First-principles data

GaN, pair made of a cadmium substitutional on gallium and a magnesium substitutional on gallium, N↑ − N↓ equivalent to 1 μB at q = -1 and 0 μB at q = -2 / DD-r2SCAN (remark: the pair isn't bound at some charges; such barriers missed their lab check, and real ones can be far lower) / classical electron capture barrier at charge -1 from the configuration coordinate diagram 1.06 eV / Marcus barrier for electron capture in charge state -1 1.52 eV / Marcus-theory energy barrier to hole capture, initial charge -2 0.39 eV
monoclinic ZrO2 (P21/c), interstitial C, net spin 0 μB at charge +2 and 1 μB at charge +1 / DD-r2SCAN (remark: one charge is never the lowest (negative U); the host also self-traps holes; such barriers missed their lab check, and real ones can be far lower) / hole capture barrier E_b (classical, CCD, initial charge state q = +1) 0.83 eV / Marcus-theory energy barrier to hole capture, initial charge +1 1.04 eV
4H-SiC, zinc substitutional on silicon, at the h site of Si, total magnetic moment 1 μ_B for q = -1 and 0 μ_B for q = -2 / HISS (remark: from an extrapolated curve; such barriers missed their lab check, and real ones can be far lower) / hole capture barrier E_b (classical, CCD, initial charge state q = -2) 0.93 eV
α-Al₂O₃ (R3̄c, rhombohedral), arsenic substitutional on aluminum, N↑ − N↓ equivalent to 1 μB at q = +1 and 0 μB at q = 0 / r2SCAN meta-GGA (remark: one charge is never the lowest (negative U); such barriers missed their lab check, and real ones can be far lower) / classical electron capture barrier at charge +1 from the configuration coordinate diagram 1.31 eV / Marcus barrier for electron capture in charge state +1 1.65 eV / hole capture barrier E_b (classical, CCD, initial charge state q = 0) 0.45 eV / Marcus-theory energy barrier to hole capture, initial charge 0 0.27 eV
beta-Ga₂O₃, selenium substitutional on oxygen, O site, CN = 3 (Ga), d_avg = 1.91 Å, M = 1 μB (q = +1), 0 μB (q = 0) / DD-r2SCAN (remark: one charge is never the lowest (negative U); such barriers missed their lab check, and real ones can be far lower) / classical electron capture barrier at charge +1 from the configuration coordinate diagram 1.26 eV / Marcus barrier for electron capture in charge state +1 1.36 eV